DFT results

formula; system; functional; remark; energy of the final state relative to the neutral dangling bond alone, H2 in the gas and an electron at the conduction edge of 4H-SiC [eV]
near-interface dangling-bond defect on a Si atom bonded to three C atoms, in SiO₂ on the polar (0001)/(000-1) surfaces of 4H-SiC; 0.8 Å into the 4H-SiC from interface 1, the Si face, (0001), of 4H-SiC against SiO2, total charge -1, reaction: Si-H + H in a bond of the channel → bare Si + H2; r2SCAN; "one path at one site in one model; the bonds that change differ from those named; an end point may not be fully relaxed; the path dips below its end; the same calculation in HSE06 missed its lab check"; 0.10